Simulation summary

the vapor-phase conversion of Ru(PF<sub>3</sub>)<sub>4</sub> into RuHCl(PF<sub>3</sub>)<sub>4</sub> via HCl oxidative addition was studied in PW6B95-D3(BJ)//ωB97X-D3(BJ) (remark: the same calculation in ωB97M-V missed its lab check on activation energies), where its enthalpy barrier at 298 K with respect to the free reactants on the singlet potential energy surface equals -37.3 kJ/mol.
the gas-phase ligand exchange Ru(C2H5)Cp(CO)2 + BCl3 → RuCpCl(CO)2 + BCl2CH2CH3 was studied in PBE0-D3(BJ)//ωB97X-D3(BJ) (remark: not checked against measurements), where its enthalpy barrier at 298 K with respect to the free reactants on the singlet potential energy surface equals 35.2 kJ/mol.
Within PBE0-D3(BJ)//ωB97X-D3(BJ), the gas-phase oxidative addition IrCl(CO)2 + CH4 → IrH(CH3)Cl(CO)2 (remark: the same calculation in ωB97M-V missed its lab check on activation energies) is found to have an enthalpy barrier at 298 K with respect to the free reactants on the singlet potential energy surface of 33.0 kJ/mol.
Within ωB97M-V//ωB97X-D3(BJ), the protonolysis reaction W(NH<sub>2</sub>)Cl<sub>5</sub>(g) + NH<sub>3</sub>(g) → W(NH<sub>2</sub>)<sub>2</sub>Cl<sub>4</sub>(g) + HCl(g) (remark: this method missed its lab check on activation energies) is found to have an enthalpy barrier at 298 K with respect to the free reactants on the singlet potential energy surface of 30.4 kJ/mol.
the ligand-exchange pathway from SiH<sub>2</sub>I<sub>2</sub> + SiH(CH<sub>3</sub>)<sub>3</sub> to SiH<sub>3</sub>I + SiI(CH<sub>3</sub>)<sub>3</sub> in the gas phase was studied in r²SCAN-D4//ωB97X-D3(BJ) (remark: not checked against measurements; part of the path wasn't followed, so the barrier may be higher), where its enthalpy barrier at 298 K with respect to the free reactants on the singlet potential energy surface equals 126.1 kJ/mol.
the vapor-phase conversion of Co(CH<sub>2</sub>CHCH<sub>2</sub>)(CO)<sub>2</sub> into CoH(CH<sub>2</sub>CHCH<sub>2</sub>)(CH<sub>3</sub>)(CO)<sub>2</sub> via CH<sub>4</sub> oxidative addition was studied in PBE0-D3(BJ)//ωB97X-D3(BJ) (remark: the same calculation in ωB97M-V missed its lab check on activation energies), where its enthalpy barrier at 298 K with respect to the free reactants on the singlet potential energy surface equals 124.4 kJ/mol.
the gas-phase silylation Ti(N(CH3)2)2Cl2 + Si2H6 → Ti(N(CH3)2)2(SiH3)Cl + SiH3Cl was studied in r²SCAN-D4//ωB97X-D3(BJ) (remark: not checked against measurements), where its enthalpy barrier at 298 K with respect to the free reactants on the singlet potential energy surface equals 162.7 kJ/mol.
the gas-phase abstraction Ni(EtCp)2 + CH3 → Ni(cyclo[C(CHCH3)CHCHCHCH])(EtCp) + CH4 was studied in PBE0-D3(BJ)//ωB97X-D3(BJ) (remark: the same calculation in ωB97M-V missed its lab check on activation energies; spin-contaminated; part of the path wasn't followed, so the barrier may be higher), where its doublet TS enthalpy relative to isolated reactants (T = 298 K) equals 10.8 kJ/mol.
Within PBE0-D3(BJ)//ωB97X-D3(BJ), F + In(CH<sub>3</sub>)<sub>3</sub> → HF + In(CH<sub>2</sub>)(CH<sub>3</sub>)<sub>2</sub> (abstraction, gas phase) (remark: the same calculation in ωB97M-V missed its lab check on activation energies; the saddle lies below the separated products) is found to have a doublet TS enthalpy relative to isolated reactants (T = 298 K) of -167.6 kJ/mol.
Within r²SCAN-D4//ωB97X-D3(BJ), the protonolysis reaction B(CH<sub>3</sub>)<sub>2</sub>(OH)(g) + H<sub>2</sub>O(g) → B(CH<sub>3</sub>)(OH)<sub>2</sub>(g) + CH<sub>4</sub>(g) (remark: the same calculation in ωB97M-V missed its lab check on activation energies) is found to have an enthalpy barrier at 298 K with respect to the free reactants on the singlet potential energy surface of 104.5 kJ/mol.
Within PBE0-D3(BJ)//ωB97X-D3(BJ), the gas-phase abstraction Cu(hfac)(cod) + OH → Cu(cyclo[CH2CH2CHCHCH2CHCHCH])(hfac) + H2O (cod: 1,5-cyclooctadiene, hfac: hexafluoroacetylacetonate) (remark: the same calculation in ωB97M-V missed its lab check on activation energies) is found to have a doublet TS enthalpy relative to isolated reactants (T = 298 K) of -67.8 kJ/mol.
Within ωB97M-V//ωB97X-D3(BJ), the gas-phase abstraction TiCpCl3 + GeH3 → TiCpCl2 + GeH3Cl (remark: this method missed its lab check on activation energies) is found to have a doublet TS enthalpy relative to isolated reactants (T = 298 K) of 6.2 kJ/mol.
Within r²SCAN-D4//ωB97X-D3(BJ), the ligand-exchange pathway from GaH<sub>2</sub>(CH<sub>3</sub>) + AlH<sub>3</sub> to GaH<sub>3</sub> + AlH<sub>2</sub>(CH<sub>3</sub>) in the gas phase (remark: not checked against measurements; the saddle lies below the separated products) is found to have an enthalpy barrier at 298 K with respect to the free reactants on the singlet potential energy surface of -57.1 kJ/mol.
the gas-phase protolysis Pt(CH3)2(cod) + HBr → Pt(CH3)(cod)Br + CH4 (cod: 1,5-cyclooctadiene) was studied in ωB97M-V//ωB97X-D3(BJ) (remark: this method missed its lab check on activation energies), where its enthalpy barrier at 298 K with respect to the free reactants on the singlet potential energy surface equals 29.5 kJ/mol.
the gas-phase ligand exchange Ga(C2H5)3 + GeH4 → GaH(C2H5)2 + GeH3CH2CH3 was studied in PW6B95-D3(BJ)//ωB97X-D3(BJ) (remark: not checked against measurements), where its enthalpy barrier at 298 K with respect to the free reactants on the singlet potential energy surface equals 114.2 kJ/mol.
Within ωB97M-V//ωB97X-D3(BJ), the gas-phase abstraction Sc(N(CH3)2)3 + NH2 → Sc(CH3NCH2)(N(CH3)2)2 + NH3 (remark: this method missed its lab check on activation energies; the saddle lies below the separated products) is found to have a doublet TS enthalpy relative to isolated reactants (T = 298 K) of -123.8 kJ/mol.
the gas-phase oxidative addition Ru(cymene) + H2S → RuH(cymene)(SH) (cymene: p-cymene) was studied in PW6B95-D3(BJ)//ωB97X-D3(BJ) (ωB97X-V for some structures) (remark: the same calculation in ωB97M-V missed its lab check on activation energies), where its ΔH‡ (298 K, triplet path, vs. separated reactants) equals -85.5 kJ/mol.
Within PW6B95-D3(BJ)//ωB97X-D3(BJ), the gas-phase silylation Hf(N(CH3)2)3Cp + SiH4 → Hf(N(CH3)2)2(SiH3)Cp + HN(CH3)2 (remark: not checked against measurements) is found to have an enthalpy barrier at 298 K with respect to the free reactants on the singlet potential energy surface of 109.5 kJ/mol.
Within PW6B95-D3(BJ)//ωB97X-D3(BJ), the gas-phase protolysis MoH2(EtCp)2 + HI → MoH(EtCp)2I + H2 (remark: the same calculation in ωB97M-V missed its lab check on activation energies) is found to have an enthalpy barrier at 298 K with respect to the free reactants on the singlet potential energy surface of 56.3 kJ/mol.
the protonolysis reaction Si(OCH<sub>3</sub>)<sub>4</sub>(g) + HBr(g) → SiBr(OCH<sub>3</sub>)<sub>3</sub>(g) + CH<sub>3</sub>OH(g) was studied in r²SCAN-D4//ωB97X-D3(BJ) (remark: the same calculation in ωB97M-V missed its lab check on activation energies), where its enthalpy barrier at 298 K with respect to the free reactants on the singlet potential energy surface equals 63.7 kJ/mol.
the gas-phase abstraction Rh(EtCp)(cod) + H → Rh(cyclo[C(CH2CH2)CHCHCHCH])(cod) + H2 (cod: 1,5-cyclooctadiene) was studied in PW6B95-D3(BJ)//ωB97X-D3(BJ) (remark: the same calculation in ωB97M-V missed its lab check on activation energies), where its doublet TS enthalpy relative to isolated reactants (T = 298 K) equals 28.1 kJ/mol.
the protonolysis reaction W(OH)Cl₄(g) + H₂O(g) → W(OH)₂Cl₃(g) + HCl(g) was studied in PW6B95-D3(BJ)//ωB97X-D3(BJ) (remark: the same calculation in ωB97M-V missed its lab check on activation energies; strong spin-orbit coupling is left out), where its doublet TS enthalpy relative to isolated reactants (T = 298 K) equals 3.1 kJ/mol.
Within ωB97M-V//ωB97X-D3(BJ), the protonolysis reaction Ti(OH)<sub>3</sub>F(g) + H<sub>2</sub>O(g) → Ti(OH)<sub>4</sub>(g) + HF(g) (remark: this method missed its lab check on activation energies; the saddle lies below the separated products) is found to have an enthalpy barrier at 298 K with respect to the free reactants on the singlet potential energy surface of 30.8 kJ/mol.
Within ωB97M-V//ωB97X-D3(BJ), gas-phase ligand exchange between Sn(CH₃)₄ and AlCl₃ to form Sn(CH₃)₃Cl and Al(CH₃)Cl₂ (remark: not checked against measurements; the saddle lies below the separated products) is found to have an enthalpy barrier at 298 K with respect to the free reactants on the singlet potential energy surface of 1.5 kJ/mol.